Task: estimate the LDA + Kubo-Greenwood on PBEsol geometries result for randomly placed W atoms on Cu sites in Cu in Fm-3m (5.8 per 100 lattice sites, atoms at rest, averaged over directions).
Answer: ρ_res 91.9 μΩ cm and residual resistivity per unit defect concentration 16 μΩ cm per % of sites